{"compound": "CaYC4", "space_group": "Cmmm", "system": "+3% uniaxial strain along [001]", "method": "HISS", "calculated E_gap [eV]": 0.00}
{"compound": "Cd6S2Te3Se", "space_group": "P1", "method": "DFT (PBEsol)", "remark": "without LO-TO splitting", "highest Γ-point phonon frequency [cm^-1]": 267}